Calculations on Hf₃Ni₄Bi₄ (space group I4̄2m, No. 121) with r²SCAN yield an average atomic basin volume of hafnium from Bader analysis of 15.3 Å^3, an average atomic basin volume of nickel from Bader analysis of 17.0 Å^3 and an average atomic basin volume of bismuth from Bader analysis of 29.6 Å^3.